Computed values

Task: estimate the HSE06 on r²SCAN+rVV10 geometries result for Si:ZrO$_2$ in the antipolar Pbca phase, 6.25 cation% Si (epitaxially strained to the (111) plane of the polar phase at -2% biaxial strain, in its own lowest-energy orientation, single Zr$_{30}$Si$_2$O$_{64}$ SQS) (remark: not checked against measurements; the polar phase is strongly distorted).
Answer: total energy relative to the ferroelectric orthorhombic (Pca2_1) film 13.7 meV per formula unit

Q: What does harmonic transition-state theory on rev-vdW-DF2 give for the reaction CH$_2$C(CH$_2$)CHO* + O* → CH$_2$C(CH$_2$)CO* + OH* on the Ru(0001) surface (remark: this method missed its lab check on barriers)?
A: The log10 k$_{fwd}$ (s⁻¹ per site, unit coverages) at 200 °C is -1.9, the log10 k$_{fwd}$ (s⁻¹ per site, unit coverages) at 300 °C is 0.8, the log10 k$_{fwd}$ (s⁻¹ per site, unit coverages) at 400 °C is 2.7 and the log10 of the reverse rate constant in s⁻¹ at 300 °C, per site at unit coverages is 4.7.

Task: estimate the DFT (LDA) result for La–Gd co-doped polar o-phase ZrO$_2$ (Pca2_1) with La on 3.12% and Gd on 3.12% of cation sites, compensated by vacancies on 1.56% of O sites (zero stress, one Zr$_{30}$LaGdO$_{63}$ special quasirandom structure (SQS)) (remark: not checked against measurements).
Answer: ε$_∞$ (mean) 5.45

Task: estimate the PBE0-D3(BJ)//ωB97X-D3(BJ) result for the gas-phase ligand exchange HfF4 + AlI3 → HfF3I + AlFI2 (remark: not checked against measurements).
Answer: ΔH of reaction at 298 K 9.4 kJ/mol

Q: What does optB88-vdW//r²SCAN+rVV10 give for the reaction O-[C4H12NSi]* + Ru(acac)3 → O-Ru(acac)2* + [C4H12NSi]acac (Ru(acac)3 = tris(acetylacetonato)ruthenium) at a full inhibitor layer of bis(dimethylamino)dimethylsilane (bound by SiMe2(NMe2)2 + H* → SiC4H12N* + C2H7N; 0.7 per nm²) on model SiOCH: methylated a-SiO$_2$, 2.8 Si-CH$_3$ nm⁻², 1.4 OH nm⁻² (slab cell with a surface area of 1.45 nm²) (remark: not checked against measurements; a higher saddle may lie on the way; one patch of a glass that a learned potential made; the slab may have a lower form)?
A: The energy of the transition state with respect to the separated reactants is 2.21 eV.

Q: What does DD-r²SCAN give for substitutional selenium on the oxygen site in baddeleyite-type hafnium dioxide (ground-state structure at each charge state q) (remark: not checked against measurements)?
A: The lowest principal elastic dipole moment at charge +2 and E$_F$ = E$_v$ (positive sign: defect expands the lattice) is 7.4 eV, the elastic dipole tensor, middle principal component, q = +2, E$_F$ at VBM, positive if the defect expands the lattice is 13.7 eV and the elastic dipole tensor, max. principal value (q = +2, E$_F$ at VBM, > 0 for expansion) is 23.2 eV.

Task: estimate the RPBE on rescaled rev-vdW-DF2 geometries result for a single Ag dopant replacing a host atom 2.4 Å under the Al(111) surface (remark: the same calculation in rev-vdW-DF2 missed its lab check on pure metals).
Answer: substitution energy of Ag for Al relative to bulk Ag and bulk Al 0.15 eV and ΔE$_{seg}$ (this site minus the equivalent site at 4.7 Å depth) -0.01 eV

Q: What does PBEsol on r²SCAN geometries give for slip by 1/3[20$\bar{2}$$\bar{1}$] on the (01$\bar{1}$2) plane in aluminium oxide (R$\bar{3}$c, rhombohedral) (interplanar spacing 1.35 Å at the slip plane) (remark: not checked against measurements)?
A: The unstable stacking energy, atoms relaxed only perpendicular to the fault plane is 4259 mJ/m².

Q: What does r²SCAN+rVV10 give for the etch step (*Si)2(*SiF)Si• + CH3F(g) → (*Si)2(*SiF)SiF + CH3(g) (the dangling bond taking F from CH3F) on Si(100)-(2×1), with one F on each dimer atom (1.18 nm² cell) (remark: this method missed its lab check on barriers; a higher saddle may lie on the way; a lower path may exist; a structure isn't fully relaxed; its electronic state is in doubt; semilocal DFT tends to lower or remove radicals' barriers)?
A: The activation energy from the adsorbed state is 0.67 eV, the E$_{TS}$ − E$_{separated}$ reactants is 0.21 eV, the reverse activation barrier relative to the adsorbed products is 1.33 eV and the highest overall barrier between any state and a later state, with the desorption step counted is 0.67 eV.

Q: What does DFT (r2SCAN) give for In-doped wurtzite GaN with In on 33.3% of cation sites (zero stress, one Ga$_{32}$In$_{16}$N$_{48}$ special quasirandom structure (SQS)) (remark: the same calculation in r2SCAN+rVV10 missed its lab check)?
A: The high-frequency dielectric constant perpendicular to the c axis is 6.14 and the high-frequency dielectric constant parallel to the c axis is 6.33.

Q: What does TASK on r²SCAN geometries give for Si3Ge (P-4m2) with Bi on 12.5% of the Ge sites (1.5×10²¹ cm⁻³) (ordered alloy, periodic array of neutral dopants, at the undoped r2SCAN lattice, no spin-orbit coupling) (remark: the same calculation in HSE06 missed its lab check)?
A: The optical effective mass along the c axis (undoped host, rigid bands, same electron concentration) is 0.487 m₀ and the Drude effective mass transverse to the c axis of the dopant-free host with the same number of electrons in rigid bands is 0.438 m₀.

Task: estimate the rev-vdW-DF2 result for a 6-atom Cu cluster on graphene (unreacted with the surface) (remark: the same calculation in r2SCAN+rVV10 missed its lab check; the flat form may be barely stable, or a saddle; the flat form isn't level).
Answer: energy of the heaped or upright form less the flat-lying form -0.16 eV

Q: What does scalar-relativistic r²SCAN give for an isolated system of one neutral yttrium atom and one neutral xenon atom (lowest electronic state identified)?
A: The E$_{HOMO}$ at R = 2.4 Å is -2.62 eV, the E$_{HOMO}$ at R = 2.6 Å is -2.72 eV, the E$_{HOMO}$ at R = 2.8 Å is -2.82 eV, the E$_{HOMO}$ at R = 3 Å is -2.89 eV, the E$_{HOMO}$ at R = 3.25 Å is -2.98 eV and the E$_{HOMO}$ at R = 3.5 Å is -3.04 eV.

Task: estimate the r²SCAN-D4/SMD//B3LYP-D4 with 12 explicit outer waters result for [Fe(H$_2$O)$_6$]³⁺(aq) + CH$_4$N$_2$O(aq) ⇌ [Fe(CH$_4$N$_2$O)(H$_2$O)$_5$]³⁺(aq) + H$_2$O (ligand, in any protonation state: urea) (remark: the same calculation in ωB97M-V/SMD missed its lab check; the method's mean absolute error on like measurements is 1.9 log units).
Answer: log10 of the complex formation constant at 25 °C 3.4

Q: What does rev-vdW-DF2 on r²SCAN+rVV10 geometries give for the reaction B-O + HF → B-F + H-O of one molecule with one B-O bond in B-doped silica glass with B/Si = 4/15 (simulated as Si$_{30}$B$_8$O$_{72}$) (attack on B bonded to 3 O, cleaving one 1.38 Å bond to O that bridges 2 B at 130°, site chosen for low product energy) (remark: barely checked against measurements; the glass is a bond-switching model; probably about 0.2 eV too low, to judge by coupled cluster on molecules)?
A: The relative TS energy ΔE$_{TS}$ (w.r.t. the gas-phase reactant and guest-free glass) is 0.40 eV and the ΔE‡ relative to the molecule's lowest minimum beside the bond is 0.74 eV.

Q: What does B2GP-PLYP-D3(BJ)//ωB97X-D3(BJ) give for the gas-phase dissociative electron attachment e⁻ + IrCp(CO) → Ir(CO)⁻ + Cp (remark: not checked against measurements; a ground state's spin is unsure)?
A: The thermodynamic threshold (T = 0 K) is 1.76 eV.